DFT results

Crystal & Space group & System & Method & Remark & Result \\
\hline
Cd2Zn3Se3Te2 & R3m & -0.5% biaxial strain in the (11-20) plane & WC & doubtful: the gap is so narrow that the bands may be crossed or inverted & theoretical smallest direct gap 0.058 eV \\
Ti2Ge & I4/mmm & - & vdW-DF2 & - & density of states within about 0.2 eV of the Fermi level 1.110 states/eV per atom; energy relative to the P-62m structure 13.97 meV/atom \\
In2 La1 Mg2 Y1 Zn4 & C222, #21 & - & HSE & - & formation energy -0.4 eV/atom \\
M-type YTaO$_4$ & - & +1% [100] uniaxial strain & HSE & - & longest distance from O to its first shell of neighbours 1.935 Å; mean transverse strain -0.312 % \\
O8 Sr6 Zr1 & Fm$\bar{3}$m, #225 & external pressure of 8 GPa & HSE & - & theoretical band gap 5.4 eV \\
Al2C & P63/mmc & - & PET-MAD-S 1.6 (machine-learned potential) & - & volume 13 Å³/atom \\
Co2 Sn1 Zn1 & Fm$\bar{3}$m, #225 & ε$_{biax}$ = +1.6% in the (110) plane & HSE & - & density of states within about 0.2 eV of the Fermi level 0.486 states/eV per atom; spin polarisation near the Fermi level -66.83 %; largest spin moment on one atom 1.813 μB \\
In2LuAlSe4S2 & P1 & - & r2SCAN+SOC & - & energy of mixing from In2LuAlS6 and In2LuAlSe6 in the R3 structure 8.742 meV/atom \\